Simulation summary

amorphous SiOₓ with x = 1.75 (modelled as Si40O70), one N2 molecule by r2SCAN+rVV10 (remark: not checked against measurements; the glass is a bond-switching model) => median percolation barrier for permeation through 5 glass cells, each measured from the free gas 0.98 eV, activation energy for permeation with ZPE correction (peak of the most favourable route through the glass, measured from the free gas, median across 5 cells) 1.03 eV, median diffusion activation energy E_D (5 cells, maximum along the most favourable pathway through the glass, measured from the most stable site) 1.29 eV, activation energy for diffusion with ZPE correction (peak of the most favourable route through the glass, measured from the lowest-energy site, median across 5 cells) 1.33 eV